Simulation summary

layer-doped t-ZrO2 (P42/nmc, Si cation fraction 12.5%, adjacent cation planes parallel to the polar phase's bc plane filled in succession), relaxed lattice, Zr28Si4O64 simulation cell
functional: GGA-PBEsol
remark: the same calculation in r2SCAN+rVV10 missed its lab check; the tetragonal cell is distorted, and is tetragonal only on average
mean static dielectric constant at fixed strain: 29.0
minimum principal value of the static relative permittivity tensor at fixed strain: 19.8
intermediate principal clamped static permittivity ε^S: 32.7
largest principal static dielectric constant at fixed strain: 34.5

alpha-cristobalite SiO2 (101) surface carrying 4.9 × 10¹⁴ single silanols/cm², band of the bend of OH bonded to Si (mixed with the motion of the slab's own bonds; Si-O stretch of OH bonded to Si; 2 modes per cell) at the reacting site before the step O-H* + Hf(MeCp)2Me(OMe) → O-Hf(MeCp)2(OMe)* + CH4, 1.6 nm² supercell
functional: GGA-PBEsol
remark: not checked against measurements; rough, from few k-points
IR intensity per cell summed over both in-plane directions: 110 km/mol

amorphous Si3N4 surface with 4.3 NH2 nm⁻² and 4.3 NH nm⁻², reaction [C5HF6O2]* + MoCl5 → Cl* + [C5HF6O2]MoCl4 at a full inhibitor layer of hexafluoroacetylacetone (enol) (bound by Hhfac + NH2* → C5HO2F6* + NH3; 1.7 per nm²), 1.16 nm² surface unit cell
functional: optB88-vdW//r2SCAN+rVV10
remark: not checked against measurements; its edge-sharing tetrahedra may be unusually reactive; one patch of a glass that a learned potential made; the slab has a lower form
ΔE_rxn (separated reactants → adsorbed products): -0.50 eV
ΔE_r for non-interacting reactants going to non-interacting products: 0.02 eV

4H-SiC, pair made of an interstitial oxygen atom and aluminum incorporated on the silicon sublattice, 4H, k site of the Si sublattice, charge state 0 with S = 1/2, near-Cs symmetry
functional: PBEsol on HSE06 geometries
total aluminum spin population: 0.02 electrons
total carbon spin population: 0.81 electrons
total oxygen spin population: 0.08 electrons
total silicon spin population: 0.09 electrons

gas-phase reaction Al(MeCp)(CH3)2 → Al(CH3)2 + MeCp
functional: PBE0-D3(BJ)
remark: not checked against measurements
298 K enthalpy of reaction: 317.1 kJ/mol
ΔS_rxn (298 K, 1 bar): 189 J/(mol K)

bilayer of α-In2Se3-type Ga2Se3 (fourfold side down) on α-In2Se3-type Ga2Se3 (fourfold side up) in AcBbA CbBaC stacking, stacking sequence read from the bottom up, capital letters denote anions
functional: rev-vdW-DF2
remark: not checked against measurements
rigid-layer shear mode frequency: 13.2 cm⁻¹
interlayer breathing mode frequency in the rigid-layer approximation: 21.9 cm⁻¹

reaction dmap* + H2O* → Hdmap* + OH* on Ni(111), Hdmap: 1-dimethylamino-2-propanol, dmap: 1-dimethylamino-2-propoxide
functional: rev-vdW-DF2
remark: this method missed its lab check
ΔE‡ from the separately adsorbed reactants: 0.47 eV

the sublimation 1/2 Ga2(dmap)2(Me)4(s) → GaC7H18NO(g), molecular crystal, space group P21/c, 4 formula units per primitive cell, hypothetical packing copied from the In analogue, an ordered model of a disordered crystal
functional: rev-vdW-DF2
remark: this method missed its lab check on differences between like compounds; this functional's sublimation energies depend on the pseudopotentials
E_sub (no ZPE or thermal corrections): 102.3 kJ/mol
sublimation enthalpy at 298 K from the static energy with a −2RT correction: 97.4 kJ/mol

wurtzite BeO, ruthenium incorporated on the beryllium sublattice
functional: HSE
emission FWHM at 300 K for hole capture in charge state -1: 0.86 eV

polar orthorhombic (Pca21) HfO2 with La on 6.25% of the cation sites, Al on 6.25% of the cation sites and compensating vacancies on 3.12% of the O sites, stress-free, one quasi-random Hf28La2Al2O62 cell, lowest unconstrained path found for polarization reversal in 32 formula units
functional: r2SCAN+rVV10
remark: not checked against measurements; the polar phase is strongly distorted; the path passes a structure below both polar states
switching barrier E_b: 9.6 meV per formula unit

elementary step *BF → *B + *F on Mo(111)
functional: RPBE//rev-vdW-DF2
activation energy from the adsorbed reactant: 0.70 eV

clean α-Al2O3(0001) slab, Cl atom (bonded to Si; one of 3 alike) of intact adsorbed SiCl4, 0.73 nm⁻² coverage
functional: r2SCAN on r2SCAN+rVV10 geometries
remark: at best metastable, as a reacted form is lower
Bader effective charge of chlorine in the ground state: -0.71 e
final-state Bader charge of Cl, including the core-hole charge: 0.03 e
change in adsorbate Bader electron population from the ground state to the core-hole state (overestimates electron transfer): 0.07
initial-state ΔBE(Cl 2p3/2) range across like atoms (max − min): 0.09 eV